## alpha-quartz silicon(IV) oxide (P3_221), H_i–F_O complex, charge +1, spin 1/2, about C1 symmetry, nucleus: O with 2 Si at 1.61 to 1.62 Å, 2.48 Å from the atom with the most spin
HSE06 results
remark: this charge is never the stable one
p-orbital spin population in the atom's PAW sphere: 0.011 electrons